ZrTaSnS6 (P3m1) (at 1 GPa) was studied in rVV10, where its electronic density of states near the Fermi level (within about 0.2 eV) equals 0.302 states/eV per atom.
Within r2SCAN, CsCl-type CoSi (Pm-3m, no. 221) is found to have an electronic density of states near the Fermi level (within about 0.2 eV) of 0.473 states/eV per atom, a ⟨vF⟩ of 2.729 10⁵ m/s, a spin polarization ratio near the Fermi energy of -63.83 % and a largest atomic spin magnetic moment of 0.970 Bohr magnetons.
MnFe2Co3 (P4/mmm, no. 123) (-1.2% biaxial strain in the (110) plane) was studied in PBEsol, where its electronic density of states near the Fermi level (within about 0.2 eV) equals 0.592 states/eV per atom, its spin polarization ratio near the Fermi energy equals 14.82 %, its largest atomic spin magnetic moment equals 2.940 Bohr magnetons, its energy difference ΔE with respect to the unstrained lattice equals 4.745 meV per atom and its half-trace of the in-plane stress tensor (compression negative) equals -5.571 GPa.
Ca3Cd2Sb4 (C2/m, no. 12) was studied in GAM, where its electronic density of states near the Fermi level (within about 0.2 eV) equals 0.268 states/eV per atom.
Ga2B3As3Sb2 (Imm2, no. 44) (at 16 GPa) was studied in HSE12s, where its electronic density of states near the Fermi level (within about 0.2 eV) equals 0.127 states/eV per atom.
Within LDA, TiPt6Pd (P4/mmm, no. 123) (-1% biaxial strain in the (001) plane) is found to have an electronic density of states near the Fermi level (within about 0.2 eV) of 0.924 states/eV per atom.
Within HSE06, Ba2VS2Se2 (I4/mmm, no. 139) is found to have an electronic density of states near the Fermi level (within about 0.2 eV) of 0.213 states/eV per atom, a spin polarization ratio near the Fermi energy of 98.91 % and a largest atomic spin magnetic moment of 1.559 Bohr magnetons.
Within LDA, Ta2SiC (P63/mmc, no. 194) (on the lattice of Ta2GaC) is found to have an electronic density of states near the Fermi level (within about 0.2 eV) of 0.475 states/eV per atom.
Ge3Sn (P-4m2) was studied in optPBE-vdW, where its electronic density of states near the Fermi level (within about 0.2 eV) equals 0.078 states/eV per atom.
Cu2SbTe (Amm2) was studied in LDA+SOC, where its electronic density of states near the Fermi level (within about 0.2 eV) equals 0.395 states/eV per atom and its ⟨vF⟩ equals 7.184 10⁵ m/s.
B2 CoHf (Pm-3m, no. 221) was studied in LDA (remark: not the ground state), where its electronic density of states near the Fermi level (within about 0.2 eV) equals 1.013 states/eV per atom, its ⟨vF⟩ equals 4.313 10⁵ m/s, its spin polarization ratio near the Fermi energy equals -7.17 % and its largest atomic spin magnetic moment equals 0.238 Bohr magnetons.
Within PBEsol, YWO4 (Cmmm) is found to have an electronic density of states near the Fermi level (within about 0.2 eV) of 0.424 states/eV per atom, a modulus of rigidity (Hill average) of 71.74 GPa, a Young's modulus E in the Hill approximation of 191.5 GPa, a Poisson's ratio (Voigt–Reuss–Hill average) of 0.335, a longitudinal sound velocity vl (polycrystalline) of 6.307 km/s and a S-wave velocity of the polycrystalline material of 3.144 km/s.